Simulation summary

PET-OMat-S (machine-learned potential) predicts that the WSi2C3(100) surface in Imm2 (9.1 Å thin film) has a surface energy of 1.8 J/m2.
r²SCAN predicts that the (11-20) facet of CdSnO3 (cadmium metastannate) in R3c (5.5 Å thin film) has a surface energy of 1.2 J/m2.
r²SCAN predicts that the SrNiCuSi(11-20) surface in R3m (4.0 Å thin film) has a surface energy of 1.2 J/m2.
r2SCAN+SOC gives the (100) surface of SrRuPF in P4/nmm (10.0 Å film) (remark: doubtful: it includes the strain energy of another functional's geometry) a surface energy of 1.3 J/m2.
PET-OMat-S (machine-learned potential) gives the GaAl2AsSb2(010) surface in Cm (6.4 Å thin film) a surface energy of 0.6 J/m2.
GGA-PBEsol gives the (100) surface of TiIn3 in I4/mmm (4.2 Å film) a surface energy of 1.1 J/m2.
r²SCAN predicts that the (100) facet of PuOF (plutonium oxyfluoride) in P4/nmm (7.8 Å thin film) (remark: doubtful: it includes the strain energy of another functional's geometry) has a surface energy of 0.7 J/m2.
PET-MAD-S 1.6 (machine-learned potential) gives the (10-10) surface of SrCaGe in P-62m (20.8 Å film) a surface energy of 0.7 J/m2.
HSE predicts that the (11-20) surface of BeZn4S3Te2 in R3m (5.9 Å film) has a surface energy of 0.2 J/m2.
r²SCAN gives the Au2Cu(001) surface in I4/mmm (11.4 Å thin film) a surface energy of 0.8 J/m2.
r2SCAN+SOC predicts that the (11-20) surface of RbTlI2 in R3m (12.3 Å film) (remark: doubtful: it includes the strain energy of another functional's geometry) has a surface energy of 0.2 J/m2.
r²SCAN predicts that the Sc2NO(001) surface in C2/c (11.1 Å thin film) has a surface energy of 1.4 J/m2.
MS-PBEl gives the (10-10) surface of CaSb in P63/mmc (8.2 Å film) (remark: doubtful: the cells may differ in a second way, such as a distortion that only some of them made, so their differences needn't come from the stated change) a surface energy of 0.4 J/m2.
r²SCAN gives the Y4NbN5(110) surface in I4 (5.3 Å thin film) a surface energy of 1.8 J/m2.
HSE gives the CsPdCl3(110) surface in Ibam (8.3 Å thin film) a surface energy of 0.1 J/m2.
MACE-MPA-0 (machine-learned potential) predicts that the (11-20) surface of Be2Hf in P6/mmm (5.7 Å film) has a surface energy of 2.1 J/m2.
GGA-PBEsol predicts that the Sr3CaZn2(110) surface in P4mm (8.1 Å thin film) has a surface energy of 0.5 J/m2.
r2SCAN+rVV10+SOC gives the HfZn2Ga2(001) surface in Cmcm (7.7 Å thin film) (remark: doubtful: it includes the strain energy of another functional's geometry) a surface energy of 1.8 J/m2.
optB88-vdW predicts that the (110) surface of MgVRu2 in P4/mmm (8.4 Å film) (remark: doubtful: it includes the strain energy of another functional's geometry) has a surface energy of 2.4 J/m2.
MACE-MPA-0 (machine-learned potential) predicts that the Nb2Pd(100) surface in I4/mcm (6.3 Å thin film) has a surface energy of 2.0 J/m2.
GGA-PBEsol gives the Sc2PdAu(110) surface in P4/mmm (9.4 Å thin film) a surface energy of 1.3 J/m2.
r²SCAN gives the Ca2RhIn3(10-10) surface in P63/mmc (5.1 Å thin film) a surface energy of 0.8 J/m2.
GGA-PBEsol predicts that the Ba2PdPH(010) surface in P21/m (8.8 Å thin film) has a surface energy of 0.6 J/m2.
HSE predicts that the (110) surface of Na5Cl4Br in C2/m (15.1 Å film) has a surface energy of 0.4 J/m2.